Simulation summary

DFT-HSE06 gives Ba$_2$SrO$_3$ [Cmcm] a theoretical band gap E$_g$ of 3.99 eV. DFT-HSE06 predicts that LaAg$_3$Au [Imm2] (remark: doubtful: the cell and its end members may not have kept one structure) has a ΔH$_{mix}$ relative to LaAu$_4$ (I4/mmm) and LaAg$_4$ (I4/mmm) of -22.34 meV per atom. DFT-r2SCAN predicts that In$_3$GaP$_2$Sb$_2$ [C2] (+3% biaxial strain in the (100) plane) (remark: without LO-TO splitting) has an ω$_{max}$(Γ) of 317 cm⁻¹. DFT-r2SCAN predicts that V$_2$Ti$_2$CN [Pm] has a mean bond length between the V site and its 3 nearest neighbours of 2.004 angstrom.